DFT results

B4 zinc(II) oxide, substitutional scandium on the zinc site (Sc_Zn), +1 charge state, 1 × 10²⁰ defects per cm³, excluding scattering by free carriers, isotropic average by HSE06 (partly with r2SCAN force constants) + T-matrix and Boltzmann transport (remark: the same calculation in r2SCAN missed its lab check on dopants that give free carriers; the defect's scattering is probably a little low) => lattice thermal conductivity κL at 300 K including only the force-constant perturbation of the defect 47.7 W/m·K
wurtzite aluminium nitride (P63mc), substitutional molybdenum on the aluminum site (Mo_Al), charge state +1, 2 unpaired electrons, free-carrier scattering neglected, defect concentration 1 × 10²⁰ cm⁻³, directionally averaged by r2SCAN + T-matrix and Boltzmann transport (remark: this method missed its lab check on dopants that give free carriers; the defect's scattering is probably a little low; leaves out scattering by the defect's spin or reorientation) => lattice thermal conductivity at 300 K with a boundary scattering length of 20 nm 28.9 W/m·K, lattice thermal conductivity at 300 K with a boundary scattering length of 100 nm 58.5 W/m·K, lattice thermal conductivity at 300 K with a boundary scattering length of 1000 nm 88.7 W/m·K
elemental silicon-I, substitutional carbon (C_Si), charge q = 0, n_def = 1×10²⁰ cm⁻³ by r2SCAN + T-matrix and Boltzmann transport (remark: this method missed its lab check) => lattice thermal conductivity at 300 K with a boundary scattering length of 20 nm 14.3 W/m·K, lattice thermal conductivity at 300 K with a boundary scattering length of 100 nm 30.6 W/m·K, lattice thermal conductivity at 300 K with a boundary scattering length of 1000 nm 59.6 W/m·K
β-Ga2O3 (C2/m), Zn on Ga's site, tetrahedral Ga site, charge -1, no free-carrier scattering, 1e20 defects/cm³, averaged over directions by r2SCAN + T-matrix and Boltzmann transport (remark: this method missed its lab check on dopants that give free carriers) => phonon thermal conductivity at 300 K with the defect's mass mismatch but unchanged force constants 18.7 W/m·K
4H-carborundum, substitutional lithium on the silicon site (Li_Si), 4H polytype, quasicubic silicon site, -3 charge state, defect density 1 × 10²⁰ cm⁻³, without phonon-electron scattering, orientational average by r2SCAN + T-matrix and Boltzmann transport (remark: this method missed its lab check on dopants that give free carriers; the defect's scattering is probably a little low) => lattice thermal conductivity at 300 K with a boundary scattering length of 20 nm 26.9 W/m·K, lattice thermal conductivity at 300 K with a boundary scattering length of 100 nm 64.4 W/m·K, lattice thermal conductivity at 300 K with a boundary scattering length of 1000 nm 140 W/m·K
ZB gallium(III) arsenide, substitutional titanium on the gallium site (Ti_Ga), q = +1, n_def = 1 × 10²⁰ cm⁻³, no scattering by free carriers by HSE06 (partly with r2SCAN force constants) + T-matrix and Boltzmann transport (remark: the same calculation in r2SCAN missed its lab check on dopants that give free carriers; the defect's scattering is probably a little low; from a small supercell, whose images affect the defect strongly) => lattice thermal conductivity at 300 K with a boundary scattering length of 20 nm 5.96 W/m·K, lattice thermal conductivity at 300 K with a boundary scattering length of 100 nm 12.0 W/m·K, lattice thermal conductivity at 300 K with a boundary scattering length of 1000 nm 20.7 W/m·K
beta-trisilicon tetranitride, oxygen interstitial defect (O_i), charge q = 0, n_def = 1×10²⁰ cm⁻³ by HSE06 (partly with r2SCAN force constants) + T-matrix and Boltzmann transport (remark: the same calculation in r2SCAN missed its lab check; this method makes the pure crystal's conductivity far too high) => in-plane (⊥ c) lattice thermal conductivity at 300 K 101 W/m·K, lattice thermal conductivity along the c axis at 300 K 201 W/m·K
α-Al2O3 (R-3c), Zn on Al's site, charge -1, no free-carrier scattering, 1e20 defects/cm³ by HSE06 (partly with r2SCAN force constants) + T-matrix and Boltzmann transport (remark: the same calculation in r2SCAN missed its lab check on dopants that give free carriers; the defect's scattering is probably a little low) => in-plane (⊥ c) lattice thermal conductivity at 300 K 29.8 W/m·K, lattice thermal conductivity along the c axis at 300 K 31.0 W/m·K
C (Fd-3m), interstitial Zn, neutral, 1e20 defects/cm³ by HSE06 (partly with r2SCAN force constants) + T-matrix and Boltzmann transport (remark: the same calculation in r2SCAN missed its lab check; from a small supercell, whose images affect the defect strongly) => lattice thermal conductivity at 300 K with a boundary scattering length of 20 nm 57.3 W/m·K, lattice thermal conductivity at 300 K with a boundary scattering length of 100 nm 134 W/m·K, lattice thermal conductivity at 300 K with a boundary scattering length of 1000 nm 224 W/m·K
B3 aluminium arsenide, substitutional germanium on the aluminum site (Ge_Al), q = +1, n_def = 1 × 10²⁰ cm⁻³, no scattering by free carriers by HSE06 (partly with r2SCAN force constants) + T-matrix and Boltzmann transport (remark: the same calculation in r2SCAN missed its lab check on dopants that give free carriers; the defect's scattering is probably a little low) => lattice thermal conductivity κL at 300 K including only the force-constant perturbation of the defect 80.8 W/m·K
diamond-cubic germanium (Fd-3m), substitutional yttrium (Y_Ge), +1 charge state, Y displaced from the lattice site on relaxation, without phonon–carrier scattering by HSE06 (partly with r2SCAN force constants) + T-matrix and Boltzmann transport (remark: the same calculation in r2SCAN missed its lab check on dopants that give free carriers; rough, as it's largely extrapolated to long waves; from a small supercell, whose images affect the defect strongly; rough, as an atom is too loosely held to be harmonic) => lattice thermal conductivity at 300 K for a defect concentration of 1 × 10²¹ cm⁻³ 7.56 W/m·K
c-boron nitride, substitutional antimony on the boron site (Sb_B), electrically neutral by PBEsol (partly with r2SCAN force constants) + T-matrix and Boltzmann transport (remark: the same calculation in r2SCAN missed its lab check; rough, as it's largely extrapolated to long waves; from a small supercell, whose images affect the defect strongly) => lattice thermal conductivity at 300 K for a defect concentration of 1 × 10²¹ cm⁻³ 57.9 W/m·K
B1 magnesia, substitutional phosphorus on the magnesium site (P_Mg), q = +3, without phonon-carrier scattering by PBEsol (partly with r2SCAN force constants) + T-matrix and Boltzmann transport (remark: the same calculation in r2SCAN missed its lab check on dopants that give free carriers; the defect's scattering is probably a little low) => 300 K lattice thermal conductivity at a defect density of 1E17 cm-3 54.2 W/m·K, lattice component of the thermal conductivity at 300 K with 1 × 10¹⁸ defects per cm³ 54.0 W/m·K, lattice thermal conductivity at 300 K for a defect concentration of 1 × 10¹⁹ cm⁻³ 52.3 W/m·K, 300 K lattice thermal conductivity at a defect density of 1E20 cm-3 42.0 W/m·K, lattice thermal conductivity at 300 K for a defect concentration of 1 × 10²¹ cm⁻³ 23.7 W/m·K
cubic aluminium phosphide, substitutional carbon on the phosphorus site (C_P), q = -1, n_def = 1 × 10²⁰ cm⁻³, no scattering by free carriers by PBEsol (partly with r2SCAN force constants) + T-matrix and Boltzmann transport (remark: the same calculation in r2SCAN missed its lab check on dopants that give free carriers) => phonon thermal conductivity at 300 K with the defect's mass mismatch but unchanged force constants 74.1 W/m·K
monoclinic hafnium dioxide (P21/c), substitutional iron on the hafnium site (Fe_Hf), charge state -1, 5 unpaired electrons, free-carrier scattering neglected, defect concentration 1 × 10²⁰ cm⁻³, directionally averaged by PBEsol (partly with r2SCAN force constants) + T-matrix and Boltzmann transport (remark: the same calculation in r2SCAN missed its lab check on dopants that give free carriers; leaves out scattering by the defect's spin or reorientation; the host's anharmonic force constants fit less well than usual) => phonon thermal conductivity at 300 K with the defect's mass mismatch but unchanged force constants 12.4 W/m·K
zinc-blende gallium(III) antimonide (F-43m), substitutional indium on the gallium site (In_Ga), electrically neutral by PBEsol (partly with r2SCAN force constants) + T-matrix and Boltzmann transport (remark: the same calculation in r2SCAN missed its lab check; the host's gap nearly or wholly closes in this functional) => 300 K lattice thermal conductivity at a defect density of 1E17 cm-3 29.9 W/m·K, lattice component of the thermal conductivity at 300 K with 1 × 10¹⁸ defects per cm³ 29.7 W/m·K, lattice thermal conductivity at 300 K for a defect concentration of 1 × 10¹⁹ cm⁻³ 28.1 W/m·K, 300 K lattice thermal conductivity at a defect density of 1E20 cm-3 21.2 W/m·K, lattice thermal conductivity at 300 K for a defect concentration of 1 × 10²¹ cm⁻³ 11.9 W/m·K